Computed values

According to r2SCAN+rVV10, BaAgInSe3 (Cmcm) has a computed bandgap of 0.4 eV.